DFT results

Formula; System; Theory; avg. d(Mo–O_phosphoryl) [Å]; Average molybdenum–water bond length [Å]; H-bond count with outer waters (solute as donor); nHB accepted from outer-shell waters
[Mo(HPO4)(H2O)5]+ (solvent: water); "octahedral, quartet, ligand bound by 1 phosphoryl O, protonated at phosphoryl O; ligand, in any protonation state: phosphate"; B3LYP-D4/C-PCM with 12 explicit outer waters; 2.082; 2.149; 8; 5